Compound, Space group, Case, Method, Result, measured
(1 0 1)-oriented scandium monoxide surface, Pmmn, -, r2SCAN, surface energy σ 0.94 J/m2, -
ZnGe3Si4As2, I-4m2, temperature: 300, "Boltzmann equation in PET-MAD, on a structure that the potential relaxed and DFT didn't", "MLIP-BTE ⟨κ_lat⟩ at 300 K 37.92 W/(m·K); lattice thermal conductivity along the most conductive direction at 300 K from the Boltzmann transport equation with a machine-learned potential 44.66 W/(m·K); phonon thermal conductivity κph in the direction where it is lowest, from the Boltzmann equation with an ML potential at 300 K 24.44 W/(m·K); highest-to-lowest directional ratio of lattice thermal conductivity κl at 300 K obtained by solving the BTE with a machine learning potential (MLP) 1.83; orientation-averaged phonon thermal conductivity at 300 K excluding phonon-isotope scattering (BTE with MLIP force constants) 43.08 W/(m·K); mean frequency-normalised phonon linewidth at 300 K from MLIP-based Boltzmann transport 0.31 %", -
Cr3Ni2RbCsO12, P2_13, -, r²SCAN+U, modulus of elasticity in shear 37 GPa; Young's modulus of elasticity 91 GPa, -
Ni9O10, P-1, -, r²SCAN+U, incompressibility 189 GPa, -
ReB2-type ruthenium diboride, -, -, optB86b-vdW, ρ 7.62 g cm⁻³; energy relative to the most stable decomposition products 8 meV/atom; Fermi-level density of states 0.37 per eV per atom, RuB2 (Pmmn): density = 7.567 g/cm³ (X-ray)
Al2CuNaTe4, Pmn2_1, -, a fit to the RPA's screening (on r²SCAN's bands), reciprocal screening length 1.12 Å⁻¹, -
(1 1 0)-oriented SnIn surface, P4/mmm, -, r²SCAN+rVV10, surface energy σ 0.46 J/m2, -
CuTe5, Cmcm, -, r²SCAN+rVV10, calculated Eg 0.00 eV, -